transition-state theory on rev-vdW-DF2//r2SCAN+rVV10 (no better than guessing on published processes) predicts that the initial uptake of (cyclopentadienyl)trimethoxohafnium with no inhibitor on bare Cu(111) versus hydroxylated monoclinic ZrO2(-111), with 4.5 bridging OH per nm² (precursor at 10 Pa) (remark: this method missed its lab check on sticking probabilities; first steps on ideal surfaces, not a film's selectivity; the limits are for a further step that takes 1 s or no time; this approach missed its lab check on selectivity; uptake on ZrO2 may be too high) has a lower bound on log10 of the ratio of uptake rates, Cu(111) to ZrO2, at 350 °C of -8.5.